crystal & case & method & remark & result \\
\hline
amorphous indium gallium zinc oxide with an atomic ratio of In:Ga:Zn = 10:1:1 & In atom (bonded to 5 O; 3.60 Å from the defect) at an O vacancy (charge 0; the missing O was bonded to 3 In; nearest metals In at 1.4 Å, In at 2.1 Å, In at 2.2 Å, In at 3.2 Å and In at 3.6 Å) & HSE06 on r2SCAN geometries & such values missed their lab check, which had only other elements; a learned potential made the glass & ¹¹⁵In C_Q -270 MHz \\
a-In-Ga-O (cation ratio In:Ga = 2:1) & In atom (neighbours O at 2.07, 2.10, 2.12, 2.26 and 2.36 Å; H at 1.87 Å; nearest metal Ga at 3.04 Å; 1.87 Å from the defect) at interstitial H (charge -1; as H on metal; nearest metals In at 1.9 Å, In at 2.0 Å, In at 2.4 Å, Ga at 2.7 Å and Ga at 3.2 Å) & DFT-r2SCAN & such values missed their lab check, which had only other elements; a learned potential made the glass; usually not the lowest form at this charge & ¹¹⁵In C_Q 119 MHz; quadrupolar asymmetry 0.62 \\
amorphous indium gallium zinc oxide with an atomic ratio of In:Ga:Zn = 1:1:4 & In atom (bonded to 5 O at 2.06 to 2.29 Å), melt-quench model no. 1, without defects & r2SCAN with semicore states & such values missed their lab check, which had only other elements; a learned potential made the glass & ¹¹⁵In C_Q -231 MHz \\
InGaZnO₄ with an amorphous structure & In atom (bonded to 5 O; to 6 O without the defect; 2.65 Å from the defect) at an O vacancy holding one H (charge -1; as H on metal; the missing O was bonded to 1 In, 1 Ga and 2 Zn; nearest metals Zn at 1.9 Å, Zn at 2.1 Å, In at 2.7 Å, Ga at 2.7 Å and Zn at 3.1 Å) & HSE06 on r2SCAN geometries & such values missed their lab check, which had only other elements; a learned potential made the glass; metals trap two of the electrons, and in HSE06 such forms are almost never as stable as charge +1 & ¹¹⁵In C_Q -207 MHz \\
amorphous indium gallium zinc oxide with an atomic ratio of In:Ga:Zn = 1:3:2 & In atom (with a share of the trapped electrons; neighbours O at 2.07, 2.17 and 2.24 Å; nearest metal In at 2.91 Å; 1.82 Å from the defect) at an O vacancy (charge 0; the missing O was bonded to 2 In, 1 Ga and 1 Zn; nearest metals In at 1.8 Å, In at 1.9 Å, Ga at 2.2 Å, Zn at 2.5 Å and Ga at 3.6 Å) & DFT-r2SCAN & such values missed their lab check, which had only other elements; a learned potential made the glass; the sign means little, as η is near 1 & ¹¹⁵In C_Q 286 MHz; quadrupolar asymmetry 0.92 \\
a-In-Zn-O (cation ratio In:Zn = 2:1) & In atom (bonded to 6 O; 3.80 Å from the defect) at an O vacancy holding one H (charge +1; as H on metal; the missing O was bonded to 3 In; nearest metals In at 2.0 Å, In at 2.1 Å, In at 2.8 Å, In at 3.3 Å and In at 3.7 Å) & LAK on r2SCAN geometries & such values missed their lab check, which had only other elements; a learned potential made the glass & ¹¹⁵In C_Q -290 MHz \\
In₂O₃ with an amorphous structure & In atom (bonded to 6 O; to 5 O without the defect; 3.65 Å from the defect) at an O vacancy holding two H (charge 0; as two H on metals; the missing O was bonded to 4 In; nearest metals In at 1.8 Å, In at 2.4 Å, In at 2.5 Å, In at 3.1 Å and In at 3.7 Å) & HSE06 on r2SCAN geometries & such values missed their lab check, which had only other elements; a learned potential made the glass & ¹¹⁵In C_Q -323 MHz \\
amorphous In-Ga-Zn oxide (In:Ga:Zn = 2:1:1) & In atom (bonded to 6 O at 2.11 to 2.53 Å), defect-free, quenched sample 1 & r2SCAN with semicore states & such values missed their lab check, which had only other elements; a learned potential made the glass & ¹¹⁵In C_Q -195 MHz \\
amorphous indium gallium zinc oxide with an atomic ratio of In:Ga:Zn = 3:1:1 & In atom (bonded to 6 O at 2.08 to 2.32 Å), melt-quench model no. 4, without defects & HSE06 on r2SCAN geometries & such values missed their lab check, which had only other elements; a learned potential made the glass & ¹¹⁵In C_Q 189 MHz \\
a-In-Ga-O (cation ratio In:Ga = 1:1) & In atom (bonded to 5 O and 1 H; to 6 O without the defect; 2.02 Å from the defect) at an O vacancy holding one H (charge -1; as H on metal; the missing O was bonded to 3 In and 1 Ga; nearest metals Ga at 1.7 Å, In at 1.8 Å, In at 2.5 Å, Ga at 3.6 Å and Ga at 3.7 Å) & LAK on r2SCAN geometries & such values missed their lab check, which had only other elements; a learned potential made the glass; metals trap two of the electrons, and in HSE06 such forms are almost never as stable as charge +1 & ¹¹⁵In C_Q -253 MHz \\
amorphous indium gallium zinc oxide with an atomic ratio of In:Ga:Zn = 3:1:2 & In atom (bonded to 5 O; 2.96 Å from the defect) at interstitial H (charge +1; as a hydroxyl; nearest metals Zn at 2.3 Å, Zn at 2.3 Å, In at 2.6 Å, In at 2.9 Å and In at 3.0 Å) & HSE06 on r2SCAN geometries & such values missed their lab check, which had only other elements; a learned potential made the glass & ¹¹⁵In C_Q -428 MHz \\
a-In-Zn-O (cation ratio In:Zn = 1:1) & In atom (bonded to 6 O at 2.06 to 2.34 Å), melt-quench model no. 3, without defects & LAK on r2SCAN geometries & such values missed their lab check, which had only other elements; a learned potential made the glass & ¹¹⁵In C_Q -268 MHz \\
a-In-Ga-O (cation ratio In:Ga = 3:1) & In atom (bonded to 6 O at 2.09 to 2.48 Å), melt-quench model no. 4, without defects & LAK on r2SCAN geometries & such values missed their lab check, which had only other elements; a learned potential made the glass; the sign means little, as η is near 1 & ¹¹⁵In C_Q 278 MHz \\
amorphous indium gallium zinc oxide with an atomic ratio of In:Ga:Zn = 3:2:1 & In atom (bonded to 5 O; 3.79 Å from the defect) at an O vacancy (charge 0; the missing O was bonded to 2 In and 1 Ga; nearest metals In at 1.8 Å, In at 2.3 Å, Ga at 2.6 Å, Ga at 3.0 Å and Ga at 3.3 Å) & LAK on r2SCAN geometries & such values missed their lab check, which had only other elements; a learned potential made the glass; it may ionize in a larger cell & ¹¹⁵In C_Q -159 MHz \\
amorphous In-Ga-Zn oxide (In:Ga:Zn = 2:1:2) & In atom (bonded to 6 O at 2.13 to 2.26 Å), defect-free, quenched sample 3 & HSE06 on r2SCAN geometries & such values missed their lab check, which had only other elements; a learned potential made the glass & ¹¹⁵In C_Q -198 MHz \\
a-In-Zn-O (cation ratio In:Zn = 5:1) & In atom (with a share of the trapped electrons; neighbours O at 2.13, 2.25, 2.26 and 2.40 Å; nearest metal In at 2.89 Å; 1.94 Å from the defect) at an O vacancy holding one H (charge -1; as H on metal; the missing O was bonded to 3 In; nearest metals In at 1.9 Å, In at 2.0 Å, In at 2.4 Å, In at 2.7 Å and Zn at 4.0 Å) & HSE06 on r2SCAN geometries & such values missed their lab check, which had only other elements; a learned potential made the glass; the structure isn't a minimum in HSE06; it may ionize in a larger cell; metals trap two of the electrons, and in HSE06 such forms are almost never as stable as charge +1 & ¹¹⁵In C_Q -239 MHz; quadrupolar asymmetry 0.78 \\
amorphous indium gallium zinc oxide with an atomic ratio of In:Ga:Zn = 4:1:1 & In atom (bonded to 5 O and 1 H; to 5 O without the defect; 2.07 Å from the defect) at an O vacancy holding one H (charge -1; as H on metal; the missing O was bonded to 3 In and 1 Zn; nearest metals Zn at 1.6 Å, In at 2.1 Å, In at 2.2 Å, In at 3.6 Å and In at 3.7 Å) & LAK on r2SCAN geometries & such values missed their lab check, which had only other elements; a learned potential made the glass; it may ionize in a larger cell; metals trap two of the electrons, and in HSE06 such forms are almost never as stable as charge +1; includes a lasting rearrangement of the glass & ¹¹⁵In C_Q 228 MHz \\
amorphous indium gallium zinc oxide with an atomic ratio of In:Ga:Zn = 1:2:1 & In atom (with a share of the trapped electrons; neighbours O at 2.10, 2.16, 2.28 and 2.45 Å; nearest metal Ga at 2.55 Å; 4.36 Å from the defect) at an O vacancy holding one H (charge -1; as H on metal; the missing O was bonded to 1 In, 1 Ga and 1 Zn; nearest metals In at 2.0 Å, Zn at 2.1 Å, Ga at 2.6 Å, Ga at 3.2 Å and Zn at 3.5 Å) & HSE06 on r2SCAN geometries & such values missed their lab check, which had only other elements; a learned potential made the glass; metals trap two of the electrons, and in HSE06 such forms are almost never as stable as charge +1; includes a lasting rearrangement of the glass & ¹¹⁵In C_Q -398 MHz; quadrupolar asymmetry 0.53 \\
amorphous indium gallium zinc oxide with an atomic ratio of In:Ga:Zn = 5:1:6 & In atom (bonded to 6 O and 1 H; to 6 O without the defect; 2.23 Å from the defect) at interstitial H (charge -1; as H on metal; nearest metals Zn at 1.9 Å, In at 2.0 Å, In at 2.2 Å, Zn at 3.2 Å and Ga at 3.3 Å) & HSE06 on r2SCAN geometries & such values missed their lab check, which had only other elements; a learned potential made the glass; usually not the lowest form at this charge & ¹¹⁵In C_Q -321 MHz \\
amorphous indium gallium zinc oxide with an atomic ratio of In:Ga:Zn = 4:2:3 & In atom (bonded to 6 O at 2.03 to 2.53 Å), melt-quench model no. 4, without defects & HSE06 on r2SCAN geometries & such values missed their lab check, which had only other elements; a learned potential made the glass & ¹¹⁵In C_Q -324 MHz \\
amorphous In-Ga-Zn oxide (In:Ga:Zn = 5:1:3) & In atom (neighbours O at 2.10, 2.12, 2.13, 2.13 and 2.17 Å; nearest metal Zn at 2.94 Å; 2.32 Å from the defect) at an O vacancy (charge +2; the missing O was bonded to 2 In, 1 Ga and 1 Zn; nearest metals In at 2.3 Å, In at 2.3 Å, Zn at 2.5 Å, Ga at 2.9 Å and In at 3.3 Å) & LAK on r2SCAN geometries & such values missed their lab check, which had only other elements; a learned potential made the glass; the structure isn't a minimum in HSE06; includes a lasting rearrangement of the glass & ¹¹⁵In C_Q 255 MHz; quadrupolar asymmetry 0.33 \\